Simulation summary

At the detailed balance with unit sticking on r2SCAN+rVV10//rev-vdW-DF2 level, Al(CH3CH(CH2)CH3)2(Me-amd) adsorbed on Al-terminated RuAl(100) (Me-amd: N,N'-dimethylacetamidinate) (remark: the same calculation in rev-vdW-DF2 missed its lab check on binding energies) shows a desorption rate constant at 200 °C, log10(k/s⁻¹) of 0.9.
At the detailed balance with unit sticking on RPBE//rev-vdW-DF2 level, SiHI3 adsorbed on Si/Ti-terminated C54-TiSi2(131) (axes a < b < c) (remark: the same calculation in rev-vdW-DF2 missed its lab check on binding energies; some starts fell apart, so it may be short-lived) shows a desorption rate constant at 200 °C, log10(k/s⁻¹) of 4.0, a desorption rate constant at 300 °C, log10(k/s⁻¹) of 6.2 and a desorption rate constant at 400 °C, log10(k/s⁻¹) of 7.7.
According to detailed balance with unit sticking on RPBE//rev-vdW-DF2, MoOBr3 adsorbate on Mo5Si3(110), Si-terminated (remark: the same calculation in rev-vdW-DF2 missed its lab check on binding energies) has a desorption rate constant at 200 °C, log10(k/s⁻¹) of 1.7, a desorption rate constant at 300 °C, log10(k/s⁻¹) of 4.8 and a desorption rate constant at 400 °C, log10(k/s⁻¹) of 7.0.
According to detailed balance with unit sticking on r2SCAN+rVV10//rev-vdW-DF2, Ru(chd)(CO)3 adsorbed on Ru/Si-terminated CsCl-type RuSi(110) (chd: 1,3-cyclohexadiene) (remark: the same calculation in rev-vdW-DF2 missed its lab check on binding energies) has a desorption rate constant at 200 °C, log10(k/s⁻¹) of -1.6, a desorption rate constant at 300 °C, log10(k/s⁻¹) of 2.0 and a desorption rate constant at 400 °C, log10(k/s⁻¹) of 4.5.
At the detailed balance with unit sticking on rev-vdW-DF2 level, Rh(100) with adsorbed Al(CH3)Cl2 (remark: this method missed its lab check on binding energies; some starts fell apart, so it may be short-lived) shows a desorption rate constant at 200 °C, log10(k/s⁻¹) of -7.0, a desorption rate constant at 300 °C, log10(k/s⁻¹) of -2.8 and a desorption rate constant at 400 °C, log10(k/s⁻¹) of 0.0.
At the detailed balance with unit sticking on r2SCAN+rVV10//rev-vdW-DF2 level, HiPr-amd adsorbed on Al-terminated NiAl(100) (HiPr-amd: N,N'-diisopropylacetamidine) (remark: the same calculation in rev-vdW-DF2 missed its lab check on binding energies) shows a desorption rate constant at 200 °C, log10(k/s⁻¹) of -10.8, a desorption rate constant at 300 °C, log10(k/s⁻¹) of -5.3 and a desorption rate constant at 400 °C, log10(k/s⁻¹) of -1.4.
At the detailed balance with unit sticking on rev-vdW-DF2 level, CH3CHCHN(CH3)CH3 adsorbed on Al-terminated Ni2Al3(10-11) (remark: this method missed its lab check on binding energies) shows a desorption rate constant at 200 °C, log10(k/s⁻¹) of -3.5, a desorption rate constant at 300 °C, log10(k/s⁻¹) of 0.5 and a desorption rate constant at 400 °C, log10(k/s⁻¹) of 3.3.
According to detailed balance with unit sticking on r2SCAN+rVV10//rev-vdW-DF2, Ir(100) with adsorbed CH4 (remark: the same calculation in rev-vdW-DF2 missed its lab check on binding energies) has a desorption rate constant at 200 °C, log10(k/s⁻¹) of 10.6, a desorption rate constant at 300 °C, log10(k/s⁻¹) of 10.8 and a desorption rate constant at 400 °C, log10(k/s⁻¹) of 10.9.